We ran rev-vdW-DF2 on r2SCAN+rVV10 geometries on the reaction Al-O + HBr → Al-Br + H-O of one molecule with one Al-O bond in amorphous Al3O3N (at one 1.93 Å bond picked for a low product, with the attacked Al bonded to 5 O, and the leaving O to 3 Al at angles of 113° and 124° to the bond) (remark: the same calculation in r2SCAN+rVV10 missed its lab check on reaction energies; a learned potential made the glass; other bonds change too; the search is unsure in glasses with a metal; the molecule falls apart with no barrier) and found that its energy of reaction from the separated gas molecule and glass, negative when energetically favored is 1.19 eV.